Computed values

r2SCAN on r2SCAN+rVV10 geometries gives a surface Ir atom (bonded to H and 9 Ir, and to C of the adsorbate; 1.1 Å below the adsorbate-free surface's top heavy atom) beside reacted Ta(NMe2)5 (split into C10H28N5Ta (on Ir and O) and 2 × H (on Ir)) on Ir(111) surface with a 1/4 ML (2×2) oxygen overlayer in fcc hollow sites (at a coverage of 0.98/nm²) (remark: other products may be lower) an initial-state Bader charge of Ir (no core hole) of 0.07 e and a net Bader charge of the core-ionized iridium atom, core-hole charge included of -0.08 e. ωB97M-V/C-PCM//B3LYP-D4 predicts that the Si–Cl bond-breaking reaction in the aqueous acid hydrolysis of Si(OH)3-Cl by H3O⁺ (3 added explicit waters, c(etchant) = 1 mol/L, along the associative path) (remark: this method missed its lab check; probably too high, as the hydronium must stay beside the bond) has an activation free energy at 25 °C (largest rise from the reactants or any earlier minimum) of 70.5 kJ mol⁻¹ and a per-bond log10 TST rate (rate in s⁻¹) for 1 M etchant at T = 25 °C of 0.4. r2SCAN+rVV10 predicts that CNMe adsorbed on α-cristobalite SiO2(101) with 4.9 single silanols per nm² (coverage 0.61 × 10¹⁴ cm⁻², molecular state) has a shortest nonbonded C···H distance between adsorbate C and surface H of 1.91 Å, a maximum change in C–N bond length upon adsorption of -0.007 Å and a maximum change in C–H bond length upon adsorption of 0.001 Å. r2SCAN gives Y on Hf's site near the interface of monoclinic HfO2(001) on amorphous SiO2 (0.9 Å into the monoclinic HfO2 from interface 2, at a site bonded to 7 O) (remark: one site in one model; shallow levels aren't counted) a stable charge state (E_F at VBM of monoclinic HfO2) of 1 e and a stable q for E_F = CBM of monoclinic HfO2 of -1 e. B3LYP-D4/C-PCM predicts that the first intermediate in the aqueous cleavage of the Si-O bond of Si(OH)3-OC2H5 (a cluster model of deposited SiO2) by HF2⁻ (3 further explicit waters, etchant at 1 mol/L, associative path; at this point: adduct) has a distance between the central Si and the leaving O of 1.740 Å, an internuclear separation R(Si–F) of the new bond of 1.765 Å and an angle between the newly formed bond and the leaving-group bond of 177 degrees. ωB97M-V//PBE0-D3(BJ) gives the gas-phase reaction In(OEt)3 + NH3 → In(NH2)(OEt)2 + EtOH (remark: not checked against measurements) a reaction enthalpy at 298 K of 15.3 kJ mol⁻¹, a Gibbs free energy of reaction at 298 K and 1 bar of 8 kJ mol⁻¹, a Gibbs free energy of reaction at 500 K and 1 bar of 1 kJ mol⁻¹ and a Gibbs free energy of reaction at 700 K and 1 bar of -7 kJ mol⁻¹. RPBE ΔSCF on r2SCAN+rVV10 geometries gives a Cl atom (bonded to Si, and to Ti of the surface; Cl-Si 2.24 Å, Cl-surface Ti 2.62 Å; one of 2 alike) of intact adsorbed Si2Cl6 on bare TiN(100) (coverage 0.86 per nm²) (remark: not checked against measurements; partly dissociated, with a bond stretched by over 18%) a Cl 2p3/2 CLS vs. Si-bonded Cl in gas-phase Si2Cl6 (WF of the adsorbate-free surface added) of -4.36 eV. DD-PBE0 on HSE06 geometries predicts that interstitial Rh in diamond cubic Si [Fd-3m] (charge 0, spin 1/2, about C2v symmetry, nucleus: Rh with 10 Si at 2.41 to 2.89 Å, part of the defect and with the most spin) (remark: transition-metal guests' couplings missed their lab check; sensitive to the k-mesh; the orbital term is left out, and may be large) has an isotropic ¹⁰³Rh hyperfine coupling a of 22.2 MHz and an axial ¹⁰³Rh hyperfine coupling b (A∥ = a + 2b) of 11.2 MHz. harmonic transition-state theory on optB88-vdW//rev-vdW-DF2 predicts that the Al–Br bond cleavage AlBr* → Al* + Br* on the Al/Sc-terminated (111) face of Al3Sc (remark: the same calculation in rev-vdW-DF2 missed its lab check on barriers) has a log10 of the forward rate constant in s⁻¹ at 200 °C of 11.4, a log10 of the forward rate constant in s⁻¹ at 300 °C of 11.6, a log10 of the forward rate constant in s⁻¹ at 400 °C of 11.7, a log10 k_b (s⁻¹ per site, unit coverages) at 300 °C of 10.1 and a log10 of the reaction probability per gas-surface collision at 300 °C of 0.0. r2SCAN+rVV10//rev-vdW-DF2 gives the reaction CH3CH2CH* → CH3CH2C* + H* on Si-terminated C54-TiSi2(111) (remark: the same calculation in rev-vdW-DF2 missed its lab check) a transition-state energy relative to the adsorbed reactant of 0.63 eV. PBE0-D3(BJ)//ωB97X-D3(BJ) gives the gas-phase protolysis TiCl4 + HCOOH → Ti(HCOO)Cl3 + HCl (remark: the same calculation in ωB97M-V missed its lab check on transition metals' reaction enthalpies) an enthalpy of reaction at 298 K of 25.4 kJ mol⁻¹. r2SCAN-D4//ωB97X-D3(BJ) predicts that the gas-phase dissociative electron attachment e⁻ + Ti(OtBu)3 → Ti(OtBu)2 + OtBu⁻ (remark: not checked against measurements) has a thermochemical onset at 0 K of 3.01 eV. scalar-relativistic r2SCAN predicts that an isolated pair of neutral Zn and Ga atoms (lowest electronic state found, positive if the Ga end is positive) has a dipole moment μ at an interatomic distance of 0.25 Å of -0.55 D, a dipole moment μ at an interatomic distance of 0.3 Å of 0.08 D, a dipole moment μ at an interatomic distance of 0.35 Å of 0.00 D, a dipole moment μ at an interatomic distance of 0.4 Å of 0.03 D, a dipole moment μ at an interatomic distance of 0.45 Å of 0.31 D and a dipole moment μ at an interatomic distance of 0.5 Å of 0.87 D. r2SCAN gives Cl substituting for Al at the coincidence interface of NiAl(110) with Si-terminated 3C-SiC(111) (one solute atom per 1.16 nm², matched at 10:14 surface cells, rotated by 10.9°, SiC strained by 1.4% and -0.6%) (remark: not checked against measurements; an idealized interface, with no sites tried inside the SiC) a free-surface segregation energy from a substitutional site in bulk NiAl (negative if bound), solute on the NiAl fracture surface of -4.12 eV. PBEsol ΔSCF on HSE06 geometries gives the mean line of the regular Al atoms inside the amorphous Al2O3 in a stack of In0.5Ga0.5As(110)–Al2O3 interface structure (remark: one small model of the interface; the alloy is an ordered stand-in) an Al 2p core-level energy below the In0.5Ga0.5As valence band maximum, with one-point calibration to experiment of 75.74 eV. optB86b-vdW predicts that an 8-layer stack of H-MoTe2 in AbA BcB CaC AbA BcB CaC AbA BcB stacking (stacking written from the bottom layer up, anion sites capitalized) (remark: not checked against measurements) has a vdW gap d_vdW between layers 7 and 8 from the bottom (atomic plane to atomic plane) of 3.450 Å. r2SCAN predicts that the fluorine-on-oxygen substitutional defect in amorphous indium-gallium-zinc oxide (In:Ga:Zn molar ratio of 1:2:1) (site average) (remark: a learned potential made the glass; not checked against measurements; the sites that gave a value needn't be typical) has a reaction energy ΔE for V_O (charge 0) + ½F2 → filled site (charge +1) with E_F at the conduction band minimum (negative if favourable) of -4.72 eV and a reaction energy ΔE for V_O (charge +2) + ½F2 → filled site (charge +1) with E_F at the conduction band minimum (negative if favourable) of -4.64 eV. B2GP-PLYP-D3(BJ)//ωB97X-D3(BJ) predicts that the reaction RuF(CO)(g) + e⁻ → Ru(CO)⁺(g) + F⁻(g) + e⁻ (remark: not checked against measurements) has a thermochemical onset at 0 K of 8.54 eV. optB88-vdW on rev-vdW-DF2 geometries gives an ordered monolayer of the amine C4H11N (R-NH2 → RNH2*, R = butyl) on bare anatase TiO2(101) (remark: not checked against measurements; a small difference, which magnifies errors) a differential reaction energy per molecule from 2.58 to 3.45 molecules/nm² (negative = favorable) of -1.6 eV and a differential reaction energy per molecule from 3.45 to 5.17 molecules/nm² (negative = favorable) of -1.4 eV. B2GP-PLYP-D3(BJ)//ωB97X-D3(BJ) gives the gas-phase reaction e + InCl(OH) → In(OH) + Cl⁺ + 2e (remark: not checked against measurements) a thermochemical onset at 0 K of 14.79 eV. harmonic transition-state theory on optB88-vdW//rev-vdW-DF2 predicts that the reaction AlCl4* → AlCl3* + Cl* on Al/Co-terminated CoAl(110) (remark: the same calculation in rev-vdW-DF2 missed its lab check on barriers; a bond is so stretched that an adsorbate may be little more than its pieces; the barrier may be too low, as DFT didn't follow the whole path) has a log10 of the forward rate constant in s⁻¹ at 200 °C of 8.8, a log10 of the forward rate constant in s⁻¹ at 300 °C of 9.5 and a log10 of the forward rate constant in s⁻¹ at 400 °C of 9.9. HSE06 predicts that a regular Si-Si bond near the interface of nitrided SiO2 on Si(001) (1.2 Å into the Si from interface 1, at a site bonded to 1 N + 3 Si) (remark: one site in one model; shallow levels aren't counted) has a Fermi-level-independent charge state within the band gap of Si of 0.00 e. r2SCAN + transition-state theory with r2SCAN vibrations predicts that the Al vacancy on Al/Zr-terminated CrB-type ZrAl(001) (ideal cut) (remark: this method missed its lab check on pure metals' adatoms; may include the magnetism of the slab's underside; this ideal face wouldn't be stable in equilibrium) has a log10 D_defect (cm²/s) at 300 °C, ∥ [100] of -10.2, a log10 of the surface-layer thickness–diffusivity product for mass transport (δD, cm^3 s^-1), 100 °C, along [100], at exact stoichiometry of -31.9, a log10 of the surface-layer thickness–diffusivity product for mass transport (δD, cm^3 s^-1), 300 °C, along [100], at exact stoichiometry of -24.4 and a log10 of the surface-layer thickness–diffusivity product for mass transport (δD, cm^3 s^-1), 400 °C, along [100], at exact stoichiometry of -22.3. r2SCAN+rVV10 predicts that a hydrogen adatom on tungsten (110) has a shortest distance to an W atom at the transition state of the lowest-barrier hop of 1.88 Å, a height above the topmost atom of the clean surface at the saddle point of the lowest-barrier hop of 1.35 Å, a Bader partial charge at the lowest-barrier hop's transition state of -0.47 e and an absolute Hirshfeld spin moment of the adatom at the saddle point of the easiest hop of 0.00 Bohr magnetons.